Calculated properties

gaseous AlI2, name: aluminium diiodide | ωB97M-V without VV10//ωB97X-D3(BJ) | net dipole moment: 1.27 D
an isolated pair of neutral Os and Bi atoms, lowest electronic state found, positive if the Bi end is positive | scalar-relativistic r²SCAN | net electric dipole at a pair distance of 1.6 Å: 1.33 D | net electric dipole at a pair distance of 1.8 Å: 0.04 D | net electric dipole at a pair distance of 2 Å: 0.24 D | net electric dipole at a pair distance of 2.2 Å: 0.42 D | net electric dipole at a pair distance of 2.4 Å: 0.49 D
gaseous WCl5(PMe3), name: pentachloro(trimethylphosphine)tungsten | ωB97M-V without VV10//ωB97X-D3(BJ) | net dipole moment: 6.79 D
gaseous Co(mmp)3, mmp: 1-methoxy-2-methyl-2-propoxo | PBE0-D3(BJ) (remark: a ground state's spin is unsure) | permanent electric dipole moment: 1.72 D | energy of the highest-lying occupied molecular orbital: -6.41 eV | calculated energy difference between the LUMO and the HOMO: 4.13 eV | ZPE: 1255.8 kJ mol⁻¹ | S°(298 K): 761 J/(mol K) | wavenumber of the strongest IR-active mode in the harmonic approximation: 1208 1/cm
gaseous Te(SiMe3)Cl | PBE0-D3(BJ) | permanent electric dipole moment: 3.24 D | energy of the highest-lying occupied molecular orbital: -6.19 eV | calculated energy difference between the LUMO and the HOMO: 3.90 eV | ZPE: 295.9 kJ mol⁻¹ | S°(298 K): 434 J/(mol K) | wavenumber of the strongest IR-active mode in the harmonic approximation: 860 1/cm
gaseous SiCl3OC(CH3)(CHC(CH3)(O)) | ωB97X-D3(BJ) | net dipole moment: 8.16 D
gaseous Ir(hfac)(C2H4)2, from the crystal with space group Pnma, 4 formula units per primitive cell, hypothetical packing copied from the Rh analogue | rev-vdW-DF2 | permanent electric dipole moment (μ): 1.85 D | d_avg(Ir–O): 2.052 Å | d_avg(Ir–C): 2.121 Å
gaseous SiCl2(CH2CH2CH3)(CH2SiH2CH2SiH2Cl) | ωB97X-D3(BJ) | net dipole moment: 2.35 D
gaseous RuH(OSi(CH3)(OSiH3)2)(chd)(CO)2, chd: 1,3-cyclohexadiene | ωB97X-D3(BJ) | net dipole moment: 4.68 D
gaseous Al(SiHCl2)F2 | ωB97X-D3(BJ) | net dipole moment: 1.25 D
neutral Tc atom interacting with a neutral Cs atom in vacuum, lowest state identified, negative values mean the cesium end is negative | scalar-relativistic r²SCAN | net electric dipole at a pair distance of 0.35 Å: -4.50 D | net electric dipole at a pair distance of 0.4 Å: -4.33 D | net electric dipole at a pair distance of 0.45 Å: -3.98 D | net electric dipole at a pair distance of 0.5 Å: -3.54 D | net electric dipole at a pair distance of 0.6 Å: 1.19 D | net electric dipole at a pair distance of 0.7 Å: -0.10 D
gaseous MoCl5(NH2), name: amidopentachloromolybdenum | ωB97M-V without VV10//ωB97X-D3(BJ) | net dipole moment: 3.45 D
neutral As atom interacting with a neutral Hf atom in vacuum, lowest state identified, negative values mean the hafnium end is negative | scalar-relativistic r²SCAN | net electric dipole at a pair distance of 0.8 Å: 3.58 D | net electric dipole at a pair distance of 0.9 Å: 0.60 D | net electric dipole at a pair distance of 1 Å: 0.98 D | net electric dipole at a pair distance of 1.1 Å: 1.27 D | net electric dipole at a pair distance of 1.2 Å: 1.40 D | net electric dipole at a pair distance of 1.3 Å: -0.90 D
gaseous [Ag(iPr-amd)]2, iPr-amd: N,N'-diisopropylacetamidinato | PBE0-D3(BJ) | permanent electric dipole moment: 0.00 D | energy of the highest-lying occupied molecular orbital: -5.21 eV | calculated energy difference between the LUMO and the HOMO: 4.94 eV | ZPE: 1286.3 kJ mol⁻¹ | S°(298 K): 773 J/(mol K) | wavenumber of the strongest IR-active mode in the harmonic approximation: 1593 1/cm
neutral Mg atom interacting with a neutral Cu atom in vacuum, lowest state identified, negative values mean the copper end is negative | scalar-relativistic r²SCAN | net electric dipole at a pair distance of 0.15 Å: -5.30 D | net electric dipole at a pair distance of 0.2 Å: -5.23 D | net electric dipole at a pair distance of 0.25 Å: -2.25 D | net electric dipole at a pair distance of 0.3 Å: -2.42 D | net electric dipole at a pair distance of 0.35 Å: -1.95 D | net electric dipole at a pair distance of 0.4 Å: -0.64 D
gaseous WF5(SMe), name: pentafluoro(methanethiolato)tungsten | ωB97M-V without VV10//ωB97X-D3(BJ) | net dipole moment: 3.48 D